compound & space group & theory & remark & mixing energy relative to Pb$_2$TeBr$_2$ and Ca$_2$TeBr$_2$ in the R$\bar{3}$m structure [meV per atom] \\
\hline
monoclinic Ca$_3$PbTe$_2$Br$_4$ & Pm & LDA & doubtful: it includes the strain energy of another functional's geometry & 0.994 \\